Calculated properties

* Al [#225], stretched equally in all directions within (110), thickness unconstrained: r²SCAN d(Al–Al) of the most stretched bond at a biaxial strain of 0% 2.820 angstrom, d(Al–Al) of the most stretched bond at a biaxial strain of 0.8% 2.843 angstrom, d(Al–Al) of the most stretched bond at a biaxial strain of 2% 2.876 angstrom, d(Al–Al) of the most stretched bond at a biaxial strain of 4% 2.933 angstrom, d(Al–Al) of the most stretched bond at a biaxial strain of 6% 2.989 angstrom, d(Al–Al) of the most stretched bond at a biaxial strain of 8% 3.046 angstrom